DFT results

[ωB97X-D3(BJ)] gaseous i-C3F7OCH3⁺, doublet, cation of: heptafluoroisopropyl methyl ether: Hirshfeld charge on the CH3 group = 0.38 e, Hirshfeld charge on the O atom = 0.04 e, least positive Hirshfeld charge on one C atom that bears no H = 0.15 e, most positive Hirshfeld charge on one C atom that bears no H = 0.27 e, least positive Hirshfeld charge on one F atom = -0.03 e, most positive Hirshfeld charge on one F atom = -0.01 e